DFT-HSE06 predicts that Be5Si2N6 (C2) has a net magnetic moment μ of 0.00 Bohr magnetons per atom.
perturbation theory (r²SCAN) gives CuAu-type InCuS2 an electronic contribution to the dielectric constant as entered in AMSET of 9.0.
DFT-r2SCAN gives Sn7Ti6O26 (P2_1) a shear modulus of 95 GPa and a modulus of elasticity of 244 GPa.
r²SCAN+rVV10 gives Al2NaRbTe4 (P4/mcc) a net magnetic moment μ of 0.00 Bohr magnetons per atom.
DFT-PBEsol predicts that Sn2Nb5Sc (P-4m2) has an E_form of -0.20 eV per atom.
Ziman's formula (on r²SCAN's electron-phonon coupling, with PBEsol's spin-orbit correction) predicts that TaHfSi2AsSe (P4mm) (spin-orbit: if heavy) has a r2SCAN phonon-limited temperature coefficient of resistivity α at 300 K with any correction for spin-orbit coupling of 0.388 % per K.
r²SCAN+rVV10 gives LiGe3N4 (Pbca) a shear modulus of 87 GPa and a modulus of elasticity of 213 GPa.
Boltzmann equation in r²SCAN+U gives V8Pt13O42 (C2/m) (temperature: 300, grain: 50) a mean fractional linewidth ⟨Γ/ω⟩ at T = 300 K from the r2SCAN+U phonon Boltzmann equation of 1.04 %.
DFT-r2SCAN gives Rh2Te(102) surface (I4/mmm) a specific surface energy of 0.99 J/m2.
DFT-HSE06 predicts that AlSi4C4N (R3m) has a HSE06 Fermi surface complexity factor for electrons of 4.2, a smallest principal electron effective mass (HSE06) of 0.31 m_e, a maximum eigenvalue of the electron effective mass tensor at the HSE06 level of 9.18 m_e, a minimum vertical separation between the two lowest conduction bands near the CBM (HSE06) of 0.86 eV, an assured Fermi surface complexity factor for electrons from HSE06 of 4.2 and an assured electron DOS mass mde calculated with the HSE06 hybrid functional of 1.20 m_e.
r²SCAN+rVV10 predicts that GaAlSb2 (P-4m2) has an atomic volume of 28.9 Å3/atom.
Meep, on r²SCAN gives Ta2ZrMg5N8 (P-1) (gap: own, wavelength: 193, period: 100, width: 30, height: 150) an extinction ratio of the wire-grid polariser at a wavelength of 193 nm of 35.3 dB and a wire-grid polarizer transmittance at 193 nm of 29 %.
r²SCAN+U gives Ho13Cr5Sb6O42 (P1) a shear modulus of 107 GPa and a modulus of elasticity of 269 GPa.
phonons alone in PBEsol, at 300 K gives rock-salt ZrN (Fm-3m) an electron mean free path λ (300 K) of 6.2 nm.
DFT-r2SCAN predicts that the (10-13) surface of Mg2Mo3O8 (P63mc) (remark: may be polar) has a specific surface energy of 1.46 J/m2.
r²SCAN+U, with HSE06's ε∞ gives VCrSr2O6 (Fm-3m) a highest zone-centre phonon wavenumber with the longitudinal-optical (LO) correction of 788 1/cm and a largest principal refractive index of 2.48.